Computed values

Q: What does r2SCAN give for Ca₂IrCu₃Sn₄ [P-4m2]?
A: The occupation n_5p per Sn atom is 3.2 and the barycentre of the filled part of the Sn 5p band referenced to the Fermi energy is -3.13 eV.

Q: What does r2SCAN+rVV10 give for SrCu₂Sb₂O₄Se₂ [I4/mmm]?
A: The occupation n_2p per O atom is 5.1, the barycentre of the filled part of the O 2p band referenced to the Fermi energy is -2.95 eV, the occupation n_4p per Se atom is 4.6 and the barycentre of the filled part of the Se 4p band referenced to the Fermi energy is -3.15 eV.

Task: estimate the r2SCAN result for NiAs-type aluminum phosphide.
Answer: occupation n_3p per Al atom 1.8, occupation n_3p per P atom 3.9 and barycentre of the filled part of the P 3p band referenced to the Fermi energy -3.19 eV

Task: estimate the r2SCAN result for Tm₂Ni₃B₆ [Cmmm].
Answer: occupation n_5d per Tm atom 2.1, barycentre of the filled part of the Tm 5d band referenced to the Fermi energy -3.95 eV, occupation n_3d per Ni atom 8.7, barycentre of the filled part of the Ni 3d band referenced to the Fermi energy -2.70 eV, occupation n_2p per B atom 2.6 and barycentre of the filled part of the B 2p band referenced to the Fermi energy -4.39 eV

Task: estimate the r2SCAN result for Pd₃AuSn₂ [P-3m1].
Answer: occupation n_5p per Sn atom 2.6 and barycentre of the filled part of the Sn 5p band referenced to the Fermi energy -3.99 eV

Q: What does r2SCAN give for CuZn₂In [P2₁/m]?
A: The occupation n_5p per In atom is 2.9 and the barycentre of the filled part of the In 5p band referenced to the Fermi energy is -3.78 eV.

Q: What does r2SCAN+rVV10 give for TlGaOS [Pca2₁]?
A: The occupation n_4p per Ga atom is 0.9, the DOS-weighted average of E − E_VBM over occupied Ga 4p states is -4.78 eV, the occupation n_2p per O atom is 4.9, the DOS-weighted average of E − E_VBM over occupied O 2p states is -4.81 eV, the occupation n_3p per S atom is 4.6 and the DOS-weighted average of E − E_VBM over occupied S 3p states is -2.17 eV.

Q: What does r2SCAN give for Cu₂HgO₄ [I4₁/a]?
A: The occupation n_3d per Cu atom is 9.0, the DOS-weighted average of E − E_VBM over occupied Cu 3d states is -3.25 eV, the occupation n_5d per Hg atom is 9.9, the DOS-weighted average of E − E_VBM over occupied Hg 5d states is -4.94 eV, the occupation n_2p per O atom is 5.0 and the DOS-weighted average of E − E_VBM over occupied O 2p states is -3.27 eV.

Q: What does r2SCAN give for NaEuAs2O7 [C2]?
A: The occupation n_5d per Eu atom is 1.1, the DOS-weighted average of E − E_VBM over occupied Eu 5d states is -3.14 eV, the occupation n_4f per Eu atom is 6.2, the DOS-weighted average of E − E_VBM over occupied Eu 4f states is -0.84 eV, the occupation n_4s per As atom is 0.5 and the DOS-weighted average of E − E_VBM over occupied As 4s states is -8.65 eV.

Task: estimate the r2SCAN result for CaGeIrO₆ [P-31c].
Answer: occupation n_2p per O atom 4.9 and DOS-weighted average of E − E_VBM over occupied O 2p states -3.16 eV

Task: estimate the r2SCAN result for TlCaP3O9 [P-6c2].
Answer: occupation n_2p per O atom 5.0 and DOS-weighted average of E − E_VBM over occupied O 2p states -3.24 eV

Task: estimate the r2SCAN+rVV10 result for Ba₂OTe [Cmcm].
Answer: occupation n_5p per Te atom 5.3 and DOS-weighted average of E − E_VBM over occupied Te 5p states -1.21 eV

Q: What does r2SCAN give for Pt12GaSn3 [P4/mmm]?
A: The occupation n_5d per Pt atom is 9.0, the barycentre of the filled part of the Pt 5d band referenced to the Fermi energy is -3.47 eV, the occupation n_4s per Ga atom is 1.3, the barycentre of the filled part of the Ga 4s band referenced to the Fermi energy is -6.94 eV, the occupation n_4p per Ga atom is 2.1 and the barycentre of the filled part of the Ga 4p band referenced to the Fermi energy is -5.07 eV.

Q: What does r2SCAN give for MgNH [P6/m]?
A: The occupation n_2p per N atom is 4.9, the DOS-weighted average of E − E_VBM over occupied N 2p states is -1.90 eV, the occupation n_1s per H atom is 0.3 and the DOS-weighted average of E − E_VBM over occupied H 1s states is -4.46 eV.

Task: estimate the r2SCAN result for Y5ZnGa2 [I4/mcm].
Answer: occupation n_4d per Y atom 2.0, barycentre of the filled part of the Y 4d band referenced to the Fermi energy -1.41 eV, occupation n_3d per Zn atom 9.9, barycentre of the filled part of the Zn 3d band referenced to the Fermi energy -6.86 eV, occupation n_4s per Ga atom 1.1 and barycentre of the filled part of the Ga 4s band referenced to the Fermi energy -6.41 eV

Q: What does r2SCAN give for Sc₆AlBi₂ [P-62m]?
A: The occupation n_3d per Sc atom is 1.9, the barycentre of the filled part of the Sc 3d band referenced to the Fermi energy is -1.51 eV, the occupation n_3p per Al atom is 2.9, the barycentre of the filled part of the Al 3p band referenced to the Fermi energy is -1.84 eV, the occupation n_6s per Bi atom is 1.6 and the barycentre of the filled part of the Bi 6s band referenced to the Fermi energy is -11.71 eV.

Q: What does r2SCAN give for TaPt₁₄Cu [P4/mmm]?
A: The occupation n_5d per Ta atom is 3.7, the barycentre of the filled part of the Ta 5d band referenced to the Fermi energy is -4.04 eV, the occupation n_5d per Pt atom is 8.9, the barycentre of the filled part of the Pt 5d band referenced to the Fermi energy is -3.47 eV, the occupation n_3d per Cu atom is 9.7 and the barycentre of the filled part of the Cu 3d band referenced to the Fermi energy is -2.24 eV.

Task: estimate the r2SCAN+rVV10 result for tantalum ditelluride (TaTe₂) [P6₃/mmc].
Answer: occupation n_5d per Ta atom 4.1, barycentre of the filled part of the Ta 5d band referenced to the Fermi energy -2.67 eV, occupation n_5s per Te atom 1.8, barycentre of the filled part of the Te 5s band referenced to the Fermi energy -11.53 eV, occupation n_5p per Te atom 4.2 and barycentre of the filled part of the Te 5p band referenced to the Fermi energy -3.21 eV

Q: What does r2SCAN give for La₂Cu₃AuAl₄ [P-4m2]?
A: The occupation n_5d per La atom is 2.3, the barycentre of the filled part of the La 5d band referenced to the Fermi energy is -2.08 eV, the occupation n_4f per La atom is 0.1, the barycentre of the filled part of the La 4f band referenced to the Fermi energy is -1.70 eV, the occupation n_3d per Cu atom is 9.7 and the barycentre of the filled part of the Cu 3d band referenced to the Fermi energy is -3.28 eV.

Task: estimate the r2SCAN+U result for SrMo₂(PO₄)₃ [P-1].
Answer: occupation n_4d per Mo atom 3.8, DOS-weighted average of E − E_VBM over occupied Mo 4d states -3.30 eV, occupation n_3p per P atom 1.0, DOS-weighted average of E − E_VBM over occupied P 3p states -6.42 eV, occupation n_2p per O atom 5.0 and DOS-weighted average of E − E_VBM over occupied O 2p states -4.23 eV

Q: What does r2SCAN+rVV10 give for 1T-niobium ditelluride?
A: The occupation n_4d per Nb atom is 4.3, the barycentre of the filled part of the Nb 4d band referenced to the Fermi energy is -2.65 eV, the occupation n_5s per Te atom is 1.8, the barycentre of the filled part of the Te 5s band referenced to the Fermi energy is -11.50 eV, the occupation n_5p per Te atom is 4.2 and the barycentre of the filled part of the Te 5p band referenced to the Fermi energy is -3.18 eV.

Q: What does r2SCAN give for CaLaNiRh [Amm2]?
A: The occupation n_4d per Rh atom is 8.6 and the barycentre of the filled part of the Rh 4d band referenced to the Fermi energy is -2.28 eV.

Task: estimate the r2SCAN+U result for CaBiCrO₅ [Pbca].
Answer: occupation n_6s per Bi atom 1.7, DOS-weighted average of E − E_VBM over occupied Bi 6s states -9.35 eV, occupation n_6p per Bi atom 1.4, DOS-weighted average of E − E_VBM over occupied Bi 6p states -4.72 eV, occupation n_3d per Cr atom 3.9 and DOS-weighted average of E − E_VBM over occupied Cr 3d states -4.89 eV

Q: What does r2SCAN give for ScNi₅In₇ [Imm2]?
A: The occupation n_3d per Sc atom is 1.9, the barycentre of the filled part of the Sc 3d band referenced to the Fermi energy is -1.78 eV, the occupation n_3d per Ni atom is 8.9, the barycentre of the filled part of the Ni 3d band referenced to the Fermi energy is -1.67 eV, the occupation n_5s per In atom is 1.1 and the barycentre of the filled part of the In 5s band referenced to the Fermi energy is -6.11 eV.